Computed values

non-crystalline SiCN hydrogenated to 39 at.% H (cell formula Si36N22C28H54), reaction Si-C + H2 → Si-H + H-C of one molecule with one Si-C bond, single site chosen for a low-energy transition state: bond length 1.95 Å, Si under attack with 2 N and 2 C neighbors, departing C with 1 H and 3 Si neighbors and angles to the bond of 85°, 108° and 122° | rev-vdW-DF2 on r2SCAN+rVV10 geometries (remark: not checked against measurements; the glass is a bond-switching model) | pre-reactive complex energy relative to the separated reactants (free molecule and empty glass): -0.15 eV
carbon-doped oxide (SiCOH) with two CH3 for every three Si (amorphous Si27C18O45H54 model), reaction Si-O + H2S → Si-SH + H-O of one molecule with one Si-O bond, one representative site, d(Si–O) = 1.63 Å, ∠Si–O–Si = 148°, attacked Si bound to 3 O + 1 C, leaving O to 2 Si | rev-vdW-DF2 on r2SCAN+rVV10 geometries (remark: not checked against measurements; the glass is a bond-switching model) | pre-reactive complex energy relative to the separated reactants (free molecule and empty glass): 0.06 eV
organosilicate glass (SiCOH) with one methyl group to each Si (modelled as Si22C22O33H66), reaction Si-O + H2O → Si-OH + H-O of one molecule with one Si-O bond, at one 1.63 Å bond picked as typical, with the attacked Si bonded to 3 O and 1 C, and the leaving O to 2 Si at an angle of 148° to the bond | rev-vdW-DF2 on r2SCAN+rVV10 geometries (remark: not checked against measurements; the glass is a bond-switching model) | pre-reactive complex energy relative to the separated reactants (free molecule and empty glass): -0.19 eV
amorphous Si52N56H16 (a model of Si-rich SiN:H at 13 at.% H concentration), reaction Si-N + HF → Si-F + H-N of one molecule with one Si-N bond, one typical site, r(Si–N) = 1.75 Å, CN of attacked Si = 1 H + 3 N, CN of leaving N = 3 Si, θ(Si–N–Si) = 108°, 125° from the reacting bond | PBE0-D3(BJ) on r2SCAN+rVV10 geometries (remark: not checked against measurements; the glass is a bond-switching model) | pre-reactive complex energy relative to the separated reactants (free molecule and empty glass): -0.46 eV